DFT results

| formula | symmetry | theory | lowest optical phonon frequency at Γ (imaginary shown as negative) [cm⁻¹] |
|---|---|---|---|
| vanadium iron aluminum silicide VFe4AlSi2 | No. 166 | r2SCAN meta-GGA | 212.0 |